Simulation summary

* (110) face of zinc-blende ZnS covered with one H2S per outermost zinc atom, with one in three molecules dissociated into SH and H, band of the wag of SH2 bonded to Zn (mixed with the rock of SH2 bonded to Zn; the higher in wavenumber of 2 such; one mode per cell) at the reacting site before the step S-H* + SiMe3(NMe2) → S-SiMe3* + HNMe2, 1.2 nm² cell: r2SCAN+rVV10 fraction of the band's vibrational character from the assigned motion 63 %
* Si dangling bond back-bonded to three C atoms near the SiO2/4H-SiC(11-20) interface, 0.8 Å into the 4H-SiC from interface 1, total charge 0, reaction: Si-H + HF → Si-F + H2: RPBE (remark: one path at one site in one model; not checked against measurements) forward activation energy 1.87 eV, E_TS − E_FS 1.22 eV, ΔE = E_final − E_initial 0.65 eV